DFT results

According to LDA, Ba2Cd2Au4ZnAg (space group C222) (remark: doubtful: it includes the strain energy of another functional's geometry) has an energy of formation of -0.43 eV/atom.
At the r2SCAN level, Hf5Mo (space group Cmmm) (same cell size and shape as Ta5Mo) (remark: without LO-TO splitting) shows a top optical phonon of 216 cm-1.
According to r2SCAN+rVV10, Tl2Pb2S3 (space group C2/m) (under biaxial strain of +2% in the (001) plane, other dimensions fixed) has an energy relative to the unstrained cell of 6.246 meV/atom and a mean in-plane stress, positive in tension of 1.706 GPa.
According to PBEsol, NbRuIrCo (space group Pmmm) has a transverse speed of sound in a polycrystal of 3.433 km/s and an elastic Debye temperature of 477.2 K.